Formula; Space group; Theory; Result
Ti3GeSi5; C2; DFT (r2SCAN); calculated band gap 0.00 eV
SrYPd6B; F-43m; DFT (r2SCAN); cell volume per atom 16.5 Å³/atom
Nb3BiNa11KO16; Cm, no. 8; DFT (r2SCAN); bulk modulus K 65 GPa
NpNaO4; Cmmm, no. 65; hybrid DFT (HSE06); calculated minimum direct band gap 2.79 eV